Computed values

| Crystal | System | Functional | Remark | Result |
|---|---|---|---|---|
| porous OSG (SiCOH) with CH3/Si = 2/3 (Si27C18O45H54 cell) | reaction Si-O + HF → Si-F + H-O of one molecule with one Si-O bond, scission of a representative 1.62 Å bond, with 3 O and 1 C around the attacked silicon and 2 Si subtending 141° at the leaving oxygen | r²SCAN+rVV10 | the glass is a bond-switching model | zero-point vibrational energy correction for the pre-reactive complex with respect to the separated molecule and glass 0.07 eV; zero-point vibrational energy (ZPVE) correction to the saddle-point energy relative to the free molecule and the gas-free glass 0.02 eV; zero-point energy correction to the reaction energy (relative to the free gas and the empty glass) 0.09 eV |
| hydrogenated amorphous silicon carbon nitride (SiCN:H) with 39 at.% H (model composition Si36N22C28H54) | reaction Si-C + H2S → Si-SH + H-C of one molecule with one Si-C bond, attack at the Si of one SiN2C2 unit, 1.84 Å bond taken as typical, leaving C attached to 2 H and 2 Si at 106°, 113° and 114° to this bond | r²SCAN+rVV10 | the glass is a bond-switching model | zero-point vibrational energy correction for the pre-reactive complex with respect to the separated molecule and glass 0.10 eV; zero-point vibrational energy (ZPVE) correction to the saddle-point energy relative to the free molecule and the gas-free glass 0.02 eV; zero-point energy correction to the reaction energy (relative to the free gas and the empty glass) 0.18 eV |
| non-crystalline SiC hydrogenated to 42 at.% H (cell formula Si40C44H60) | reaction Si-C + H2 → Si-H + H-C of one molecule with one Si-C bond, at one 1.97 Å bond picked for a low transition state, with the attacked Si bonded to 3 C and 1 Si, and the leaving C to 2 H and 2 Si at angles of 103°, 110° and 130° to the bond | r²SCAN+rVV10 | the glass is a bond-switching model | zero-point vibrational energy correction for the pre-reactive complex with respect to the separated molecule and glass 0.15 eV; zero-point energy correction to the reaction energy (relative to the free gas and the empty glass) 0.28 eV |